First-principles data

## La3MnAlSe7 (space group P63), at 300 K
r2SCAN+rVV10 results
lattice contribution to the thermal conductivity: 1.2 W/mK
lattice thermal conductivity without isotope scattering: 1.2 W/mK
lattice thermal conductivity κ_L for 100 nm grains: 0.91 W/mK
phonon thermal diffusivity: 0.80 mm²/s
C_V per unit volume: 1.54 MJ/(m³ K)
heat-capacity-weighted mean anharmonic linewidth relative to frequency (%): 2.1